Simulation summary

[BEEF-vdW] Al3Ni2 (Immm), +1% biaxial strain in the (100) plane: density of states within about 0.2 eV of the Fermi level = 0.446 states/eV per atom, energy relative to the unstrained cell = 1.967 meV/atom, mean in-plane stress, positive in tension = 2.273 GPa
[SCAN] tetragonal Ta₂AgAl (#139): density of states within about 0.2 eV of the Fermi level = 0.571 states/eV per atom